| Formula | Space group | Case | Theory | Result |
|---|---|---|---|---|
| Re<sub>3</sub>Pt<sub>5</sub> | Cmmm | - | SevenNet-0 (machine-learned potential) | bulk modulus 307 GPa |
| SrMoSe<sub>4</sub> | I4<sub>1</sub>/amd | - | hybrid DFT (HSE06) | computed energy gap 1.25 eV |
| Zr<sub>4</sub>GaB | P4/mcc | at a pressure of 2.5 GPa | PET-OMat-S (machine-learned potential) | V/N 18.1 Å³ per atom |
| YPt<sub>2</sub>Al | P6<sub>3</sub>/mmc | - | hybrid DFT (HSE06) | computed energy gap 0.00 eV |